DFT results

* high-pressure hexagonal Li2CO3: r²SCAN elastic tensor component C11 224 GPa, elastic tensor component C12 61.7 GPa, elastic tensor component C13 -2.9 GPa, elastic tensor component C33 195 GPa, elastic tensor component C44 15.1 GPa
* Nb6ZnS8 in P-3, trigonal: r²SCAN real dielectric function ε1(633 nm) 12, imaginary part of the dielectric function at 633 nm 11
* SnCdPbCl6 in P42nm, tetragonal: r²SCAN+rVV10 E_f -1.30 eV atom⁻¹
* IrHf2Ge2 in C2/m, monoclinic: r²SCAN germanium 4p occupation number per atom 3.0, occupied Ge 4p band center relative to the Fermi level -3.98 eV